DFT results

[HSE06 hybrid DFT] Mg2Ag2In, thin film exposing the (100) face, around 8 Å in thickness, indices relative to the ordered structure's axes, outermost Ag exchanged for Hg (remark: doubtful): electronic density of states near the Fermi level (within about 0.2 eV) = 0.316 states/eV per atom
[PET-OMat-S (machine-learned potential)] Fe2InGa3Se8 [C2]: bulk modulus = 34 GPa